First-principles data

[HSE06] N_3≡As configuration, As substituting for the dangling-bond Si, near the interface of Si3N4 on the polar GaN faces, 1.0 Å into the amorphous Si3N4 from interface 2, the N face, (000-1), of GaN against Si3N4 (remark: one site in one model; one charge is only metastable; the glass itself may hold the carrier; includes a wider rearrangement of the stack; this method missed its lab check): ε(+1/0) − E_VBM, GaN = 0.28 eV
[TASK] an O vacancy with 2 N in place of 2 O beside it near the interface of SiO2 on the polar faces of GaN, 0.7 Å into the amorphous SiO2 from interface 1, the Ga face, (0001), of GaN against SiO2 (remark: one site in one model; one charge is only metastable; the defect moves or rebonds away from this site; includes a wider rearrangement of the stack; the same calculation in HSE06 missed its lab check): ε(-1/-2) − E_VBM, GaN = 3.52 eV
[TASK] nitrogen dangling bond with three Ga neighbours plus an added F atom, near the interface of an Al2SiO5 on GaN(0001) stack, 1.2 Å into the GaN from interface 2, the N face, (000-1), of GaN against Al2SiO5 (remark: one site in one model; one charge is only metastable; a lower structure may be missing; the carrier is trapped on other atoms nearby; the same calculation in HSE06 missed its lab check): ε(+2/+1) − E_VBM, GaN = -0.96 eV
[TASK] a Ga vacancy near the interface of HfO2 on GaN(0001), 3.5 Å into the GaN from interface 1, the Ga face, (0001), of GaN against HfO2, at a site bonded to 4 N (remark: one site in one model; the same calculation in HSE06 missed its lab check): ε(-2/-3) − E_VBM, GaN = 1.49 eV
[HISS] F on N's site with added H near the interface of Al2O3 on GaN(0001), 0.4 Å into the GaN from interface 1, the Ga face, (0001), of GaN against Al2O3 (remark: one site in one model; a metastable level in HSE06; the same calculation in HSE06 missed its lab check): ε(+3/+2) − E_VBM, GaN = 2.78 eV, ε(+2/+1) − E_VBM, GaN = 1.16 eV
[HISS] an N vacancy near the interface of pseudomorphic Al0.5Ga0.5N on GaN(0001), 3.5 Å into the Al0.5Ga0.5N from interface 1, the Ga face, (0001), of GaN against Al0.5Ga0.5N, at a site bonded to 2 Al + 2 Ga (remark: one site in one model; a metastable level in HSE06; the same calculation in HSE06 missed its lab check): ε(+3/+2) − E_VBM, GaN = 1.17 eV, ε(+2/+1) − E_VBM, GaN = 1.00 eV
[HISS] near-interface V_N in a pseudomorphic Al0.25Ga0.75N/GaN(0001) heterostructure, 1.0 Å into the Al0.25Ga0.75N from interface 1, the Ga face, (0001), of GaN against Al0.25Ga0.75N (remark: one site in one model; the same calculation in HSE06 missed its lab check): ε(+3/+1) − E_VBM, GaN = 0.91 eV, ε(+1/0) − E_VBM, GaN = 3.65 eV, ε(0/-1) − E_VBM, GaN = 3.70 eV